Calculations on Y4FeRuCo2 [Pm, #6] (+1.5% equibiaxial strain in (010)) with PBEsol yield a magnetic moment per atom of 0.26 μB/atom.